* gas-phase reaction Mg(iBu)2 → Mg(iBu) + iBu: PBE0-D3(BJ) Mg-C distance to the leaving ligand in the reactant 2.110 Å, total Wiberg-Mayer bond order to the leaving ligand 0.48, relaxed force constant of the bond that breaks 146 N/m, Bader charge on the leaving ligand in the reactant -0.77 e, electronic dissociation energy to unrelaxed fragments 277 kJ/mol